HSE06 predicts that selenium-site antimony (next to 2 Cd and 2 Hg) in monoclinic HgCd2Se2Te (Cm, #8) (1 of 12 replaced) has a substitution energy of 2.08 eV.
mBEEF gives P substituting for As in BaPt2As2 (I4/mmm) (1 in 10) (remark: doubtful: it includes the strain energy of another functional's geometry) a substitution energy of 0.09 eV.
r²SCAN-L predicts that silicon-site gallium in tetragonal W2Si (I4/mcm, #140) (1 of 8 replaced) has a substitution energy of 1.06 eV.
r²SCAN+D3(BJ) gives magnesium-site gold in tetragonal MgRb3H5 (I4/mcm, #140) (1 of 4 replaced) a substitution energy of 1.28 eV.
SG4 predicts that Au substituting for Pt in Zr4PtCu (P4/mmm) (1 in 4) has a substitution energy of 0.90 eV.
HSE06 predicts that titanium-site niobium in monoclinic Al7Ti (C2/m, #12) (1 of 9 replaced) (remark: doubtful: it includes the strain energy of another functional's geometry) has a substitution energy of 0.00 eV.
N12 gives tin-site bismuth in stannite SnHgCu2Se4 (1 of 5 replaced) (remark: doubtful) a substitution energy of 0.88 eV.
PET-OMat-S (machine-learned potential) predicts that Bi substituting for Mo in WMoS2Te2 (P21/m) (1 in 4) (remark: doubtful: it includes the strain energy of another functional's geometry) has a substitution energy of 3.48 eV.